Computed values

NbTaNa₂O₆ [Amm2, orthorhombic] was studied in revPBE, where its formation energy equals -2.41 eV per atom.
Within PET-OMAD-S (machine-learned potential), Al₂Zn₃Ge₃N₈ [Cmm2, orthorhombic] is found to have a formation energy of -0.44 eV per atom.
Within PBE, NbTa₂CN₂ [Pm, monoclinic] is found to have a formation energy of -0.89 eV per atom.
Within PBE, SnRuPb₂O₆ [P4/mmm, tetragonal] (remark: doubtful: it includes the strain energy of another functional's geometry) is found to have a formation energy of -1.14 eV per atom.
Ni₂Y₂BaO₇ [I4/mmm, tetragonal] was studied in PBE+U, where its formation energy equals -2.58 eV per atom.
Within PBE, FeLiSi₂ [Cmcm, orthorhombic] is found to have a formation energy of -0.13 eV per atom.
ordered Rb₂S₀.₅Te₀.₅ [R3̄m, rhombohedral] was studied in r2SCAN, where its formation energy equals -1.20 eV per atom.
BeTa₂ [I4/mcm, tetragonal] was studied in PET-OMat-S (machine-learned potential), where its formation energy equals -0.17 eV per atom.
Within r2SCAN, TaCaO₃ [Pm3̄m, cubic] is found to have a formation energy of -3.03 eV per atom.
Al₂Ga₃InN₆ [Cm, monoclinic] was studied in WC (remark: doubtful: it includes the strain energy of another functional's geometry), where its formation energy equals -0.92 eV per atom.
FeMn₂Na₃O₆ [P1̄, triclinic] was studied in PBE+U, where its formation energy equals -1.94 eV per atom.
AgCo [P6₃/mmc, hexagonal] (in the ferromagnetic phase) was studied in SCAN (remark: doubtful: it includes the strain energy of another functional's geometry), where its formation energy equals 0.40 eV per atom.
TaNb5Mo6Al4 [C2] was studied in PBE, where its formation energy equals -0.23 eV per atom.
Within LDA, KAg2Cl3 [Immm] is found to have a formation energy of -1.11 eV per atom.
Fe₂BaPSb [I4mm, tetragonal] was studied in PBE (remark: doubtful: it includes the strain energy of another functional's geometry), where its formation energy equals -0.45 eV per atom.
Within PBE, Cu3Mn3AsSb2 [P3m1] (remark: doubtful: it includes the strain energy of another functional's geometry) is found to have a formation energy of 0.11 eV per atom.
Within MACE-MPA-0 (machine-learned potential), ScAlO₃ (scandium orthoaluminate) [R3m, rhombohedral] is found to have a formation energy of -3.40 eV per atom.
Within PBE+D3(BJ), Ti₂W₂S₇Se [Pm, monoclinic] is found to have a formation energy of -1.02 eV per atom.
Within PBE, WTaGe [P3m1, trigonal] is found to have a formation energy of 0.29 eV per atom.
Ni₂RhFe [P3m1, trigonal] was studied in MACE-MPA-0 (machine-learned potential), where its formation energy equals 0.06 eV per atom.
Bi₂ZnBa₂ [Ibam, orthorhombic] was studied in PBE+D3, where its formation energy equals -0.76 eV per atom.
Mo₂W₂Ge₃Si₅ [Pm, monoclinic] was studied in LDA (remark: doubtful: it includes the strain energy of another functional's geometry), where its formation energy equals -0.35 eV per atom.
Within PBE+U, FeAgLa₄O₈ [Cmmm, orthorhombic] is found to have a formation energy of -2.87 eV per atom.
Within PBEsol+D3(BJ), AlGaInAs₃ [P3m1, trigonal] (remark: doubtful: it includes the strain energy of another functional's geometry) is found to have a formation energy of -0.23 eV per atom.